## CsCoCl$_3$·2H$_2$O (No. 54)
r2SCAN+U results
one-dimensional rms displacement of Cs atoms at 0 K: 0.054 angstrom
one-dimensional rms displacement of Co atoms at 0 K: 0.051 angstrom
one-dimensional rms displacement of O atoms at 0 K: 0.076 angstrom
one-dimensional rms displacement of H atoms at 0 K: 0.146 angstrom
one-dimensional rms displacement of Cl atoms at 0 K: 0.063 angstrom

## ScGeSbO6 (P42nm)
r2SCAN results
one-dimensional rms displacement of Sc atoms at 0 K: 0.040 angstrom
one-dimensional rms displacement of Ge atoms at 0 K: 0.033 angstrom
one-dimensional rms displacement of Sb atoms at 0 K: 0.028 angstrom
one-dimensional rms displacement of O atoms at 0 K: 0.052 angstrom

## Ca$_{11}$Si$_4$O$_{18}$S (No. 139)
r2SCAN results
NN Si–O separation: 1.63 angstrom
NN Ca–O separation: 2.21 angstrom
NN Ca–S separation: 3.14 angstrom

## A15 V3Ir (Pm-3n)
PBEsol with spin–orbit coupling results
electron-phonon interaction constant λ$_{el}$-ph: 0.34
relative contribution of the three lowest phonon branches to λ: 10 %
superconducting transition temperature: 0.00 K
superconducting critical temperature T$_c$ (anisotropic calculation): 0.11 K
renormalized Sommerfeld coefficient γ$_0$(1 + λ$_{ep}$): 7.7 mJ/(K² mol of formula units)
total DOS at the Fermi level (both spins): 0.61 per eV per atom
experiment: superconducting temperature = 1.7 K (A15)

## holmium oxysulfide (Ho$_2$O$_2$S) (No. 164)
r2SCAN results
one-dimensional rms displacement of Ho atoms at 298 K: 0.062 angstrom
one-dimensional rms displacement of O atoms at 298 K: 0.072 angstrom
one-dimensional rms displacement of S atoms at 298 K: 0.072 angstrom

## potassium silver carbonate (KAgCO$_3$) (No. 73)
r2SCAN results
static dielectric constant κ: 6

## ZnSnP$_{14}$ (No. 62), holes
r2SCAN with spin–orbit coupling results
remark: The undoped crystal's own electrons and holes change the coefficient by 10 μV/K or more up to 10¹⁸ per cm³ at 900 K, and the second set's often at heavier doping and lower temperature too. Those values hang on the gap, and on giving electrons and holes the same relaxation time. r2SCAN usually makes a gap too narrow. In the DFT code and without spin-orbit coupling, HSE06 gives these bands a gap of 1.88 eV
largest ratio of power factor to scattering time at room temperature: 8.5 ×10¹⁰ W/(m K² s)
largest ratio of power factor to scattering time at 600 K: 14 ×10¹⁰ W/(m K² s)
largest ratio of power factor to scattering time at 900 K: 17 ×10¹⁰ W/(m K² s)

## Al$_3$BC (No. 194), holes
r2SCAN with spin–orbit coupling results
remark: The undoped crystal's own electrons and holes change the coefficient by 10 μV/K or more up to 10¹⁸ per cm³ at 600 K and up to 10¹⁹ at 900 K, and the second set's often at heavier doping and lower temperature too. Those values hang on the gap, and on giving electrons and holes the same relaxation time. r2SCAN usually makes a gap too narrow. HSE06 gives these bands a gap of 0.99 eV
largest ratio of power factor to scattering time at room temperature: 13 ×10¹⁰ W/(m K² s)
largest ratio of power factor to scattering time at 600 K: 35 ×10¹⁰ W/(m K² s)
largest ratio of power factor to scattering time at 900 K: 57 ×10¹⁰ W/(m K² s)